First-principles data

| crystal | system | functional | remark | log10(Keq) at T = 25 °C |
|---|---|---|---|---|
| reaction of [Sn(OH)₆]²⁻ with C₆H₈O₇ in water to give [Sn(C₆H₅O₇)(OH)₃]²⁻ plus 3 H₂O | ligand, in any protonation state: citrate | PBE0-D3(BJ)/SMD//B3LYP-D4 with no outer waters | not checked against measurements, and ωB97M-V/SMD's mean absolute error on binding constants is 9.3 log units | 27.3 |
| the aqueous equilibrium [Ge(OH)6]²⁻ + C4H6O5 ⇌ [Ge(C4H3O5)(OH)3]²⁻ + 3 H2O | ligand, in any protonation state: L-malate | PBE0-D3(BJ)/SMD//B3LYP-D4 with no outer waters | not checked against measurements, and ωB97M-V/SMD's mean absolute error on binding constants is 9.3 log units | 27.0 |
| the aqueous equilibrium [TiO(H2O)5]²⁺ + C2H5NO2 ⇌ [Ti(C2H4NO2)(OH)(H2O)3]²⁺ + 2 H2O | ligand, in any protonation state: acetohydroxamate | PBE0-D3(BJ)/SMD//B3LYP-D4 with no outer waters | not checked against measurements, and ωB97M-V/SMD's mean absolute error on binding constants is 9.3 log units | 5.5 |
| [NbO(O₂)₂(H₂O)₂]⁻ + H₂O₂ = [Nb(O₂)₃(H₂O)₂]⁻ + H₂O (aqueous) | ligand, in any protonation state: peroxide | ωB97M-V/C-PCM//B3LYP-D4 with no outer waters | not checked against measurements, and ωB97M-V/SMD's mean absolute error on binding constants is 9.3 log units | 3.9 |